formula; case; functional; remark; shortest O-Hf bond length between adsorbate and surface [angstrom]; shortest H···F hydrogen-bond distance (adsorbate O-H donor) [angstrom]; largest change in oxygen-hydrogen bond length on adsorption [angstrom]; maximum change in C–C bond length upon adsorption [angstrom]; largest change in carbon-oxygen bond length on adsorption [angstrom]
hexafluoroacetylacetone (enol) adsorbed on fluorinated monoclinic HfO2(-111), with 18.3 F per nm²; 0.76 intact molecules per nm²; r2SCAN+rVV10; "the surface is metastable, as it has a lower form; a bond of the surface opens"; 2.29; 1.71; -0.025; -0.022; 0.017